With r2SCAN+rVV10, we obtain for a free-standing La₂O₃ (0001) thin film of 6 cation layers (hexagonal, P-3m1) (indexed on a 3.9 × 3.9 × 6.1 Å cell, 2×2 cell, bare, doped with 1 Hf for La and 1 N for O per 53 Å² cell, dopants in the outermost cation layer) (remark: not checked against measurements; includes a lasting rearrangement of the host; the k-mesh can miss a band edge) an ionisation energy I for the face near the dopant sites of 4.58 eV, an ionization energy (IE) on the side opposite the dopants of 5.02 eV, an E_vac − E_CBM at the surface near the dopants of 1.45 eV, an EA (far face) of 1.89 eV and a theoretical band gap E_g (counting any surface states) of 3.12 eV.

Calculations on a free-standing (001) film of 6 cation layers cut from α-PbO2-type (Pbcn) TiO2 (indexed on a 4.5 × 5.5 × 4.9 Å cell, 2×1 cell, with 2 HF taken up on each face per 50 Å² cell) with one-shot HSE06 on r2SCAN+rVV10 orbitals and geometries (remark: not checked against measurements; sensitive to the arrangement of H; the k-mesh can miss a band edge) yield an E_vac − E_VBM averaged over both surfaces of 8.73 eV.

Calculations on a free-standing (0001) film of 6 cation layers cut from wurtzite (P63mc) ZnO (2×2 cell, with 4 × (Cl⁻ added on the positive face and H⁺ added on the negative face) per 36 Å² cell) with r2SCAN+rVV10 (remark: not checked against measurements; some molecules are loosely bound and turn easily; sensitive to the arrangement of H; the k-mesh can miss a band edge) yield an IP of the P+ surface of 7.24 eV, an ionization potential of the negatively polarized surface of 4.09 eV, an electron affinity (positive polarization face) of 5.65 eV, an EA (negative polar face) of 2.51 eV and a theoretical band gap E_g (counting any surface states) of 1.59 eV.

With one-shot HSE06 on r2SCAN+rVV10 orbitals and geometries, we obtain for a free-standing (001) slab of monoclinic (P21/c) ZrO₂ with 6 cation layers (2×1 cell, bare, doped with 1 Zn for Zr and 1 O vacancy per 54 Å² cell, dopants in the outermost cation layer) (remark: not checked against measurements; the k-mesh can miss a band edge) an ionisation energy I for the face near the dopant sites of 8.02 eV, an ionization energy (IE) on the side opposite the dopants of 8.60 eV, an E_vac − E_CBM at the surface near the dopants of 2.76 eV, an EA (far face) of 3.34 eV and a theoretical band gap E_g (counting any surface states) of 5.26 eV.

With one-shot HSE06 on r2SCAN+rVV10 orbitals and geometries, we obtain for a free-standing (001) slab of monoclinic (P21/c) Hf₀.₅Zr₀.₅O₂ with 6 cation layers (Hf and Zr in alternate planes, 2×1 cell, bare, doped with 1 Ba for Hf and 1 O vacancy per 53 Å² cell, dopants in the outermost cation layer at the face with the lower vacuum level before doping) (remark: not checked against measurements; includes a lasting rearrangement of the host; the k-mesh can miss a band edge) an ionisation potential at the surface with the higher vacuum level before doping of 8.71 eV, an ionization energy of the face with the lower pre-doping vacuum level of 6.45 eV, an electron affinity at the face with the higher vacuum level before doping of 4.04 eV, an electron affinity of the surface that had the lower vacuum level before doping of 1.79 eV and a theoretical band gap E_g (counting any surface states) of 4.66 eV.

With HSE06 on r2SCAN+rVV10 geometries, we obtain for a Pbcn ZrO₂ (100) slab in vacuum (6 cation layers) (indexed on a 5.0 × 5.6 × 5.2 Å cell, with 1 HF taken up on each face per 29 Å² cell) (remark: this method missed its lab check; the Pbcn crystal isn't quite a minimum; sensitive to the arrangement of H; the k-mesh can miss a band edge) a mean bulk-based ionization potential (IP) of the top and bottom surfaces of 9.29 eV.

Calculations on a freestanding corundum-type Ga₂O₃ (α phase, R-3c) nanosheet with (11-20) faces and a thickness of 10 cation layers (indexed on a 5.0 × 5.0 × 13.4 Å cell, bare) with r2SCAN+rVV10 (remark: the same calculation in HSE06 missed its lab check; the k-mesh can miss a band edge) yield a mean bulk-based ionization potential (IP) of the top and bottom surfaces of 8.32 eV.

With one-shot HSE06 on r2SCAN+rVV10 orbitals and geometries, we obtain for a free-standing (111) film of 6 cation layers cut from polar orthorhombic (Pca21) HfO2 (polar axis c, 1×2 cell, with 2 × (OH⁻ added on the positive face and H⁺ added on the negative face), doped with 2 Al for Hf and 1 O vacancy per 90 Å² cell, dopants in the outermost cation layer at the polarization's negative face) (remark: not checked against measurements; includes a lasting rearrangement of the host; sensitive to the arrangement of H; the k-mesh can miss a band edge) an IP of the P+ surface of 7.26 eV, an ionization potential of the negatively polarized surface of 6.99 eV, an electron affinity (positive polarization face) of 1.70 eV, an EA (negative polar face) of 1.42 eV and a theoretical band gap E_g (counting any surface states) of 5.56 eV.

With r2SCAN+rVV10, we obtain for a free-standing (100) film of 6 cation layers cut from polar orthorhombic (Pca21) ZrO2 (polar axis c, 1×2 cell, bare, doped with 2 Nd for Zr and 1 O vacancy per 51 Å² cell, dopants in the outermost cation layer) (remark: not checked against measurements; the doped film is only metastable; the k-mesh can miss a band edge; 4f levels left out) an ionisation energy I for the face near the dopant sites of 6.03 eV, an ionization energy (IE) on the side opposite the dopants of 7.59 eV, an E_vac − E_CBM at the surface near the dopants of 2.05 eV, an EA (far face) of 3.61 eV and a theoretical band gap E_g (counting any surface states) of 3.98 eV.

Calculations on a free-standing (100) film of 6 cation layers cut from polar orthorhombic (Pca21) ZrO2 (polar axis c, 1×2 cell, bare, doped with 1 Hf for Zr per 51 Å² cell, dopants in the second cation layer) with r2SCAN+rVV10 (remark: not checked against measurements; the doped film is only metastable; the k-mesh can miss a band edge) yield an ionisation energy I for the face near the dopant sites of 7.56 eV, an ionization energy (IE) on the side opposite the dopants of 7.58 eV, an E_vac − E_CBM at the surface near the dopants of 3.57 eV, an EA (far face) of 3.58 eV and a theoretical band gap E_g (counting any surface states) of 3.99 eV.

With r2SCAN+rVV10, we obtain for the 6-cation-layer rutile (P42/mnm) TiO₂(110) slab in vacuum (2×1 cell, bare, doped with 1 Hf for Ti per 38 Å² cell, dopants in the outermost cation layer) (remark: not checked against measurements; the k-mesh can miss a band edge) an ionisation energy I for the face near the dopant sites of 7.85 eV, an ionization energy (IE) on the side opposite the dopants of 7.64 eV, an E_vac − E_CBM at the surface near the dopants of 5.49 eV, an EA (far face) of 5.27 eV and a theoretical band gap E_g (counting any surface states) of 2.36 eV.

Calculations on a free-standing (110) film of 8 cation layers cut from monoclinic (P21/c) HfO2 (with 3 HCl taken up on each face per 38 Å² cell) with r2SCAN+rVV10 (remark: the same calculation in HSE06 missed its lab check; sensitive to the arrangement of H; the k-mesh can miss a band edge) yield a mean bulk-based ionization potential (IP) of the top and bottom surfaces of 8.82 eV.